[r2SCAN+rVV10] Ti-terminated Ti3SiC2 (0001)–Mg (0001) interface: work of separation = 2.61 J/m², work of adhesion (at most twice the metal's surface energy) = 1.33 J/m², contact angle = 0 degrees, spacing = 2.65 Å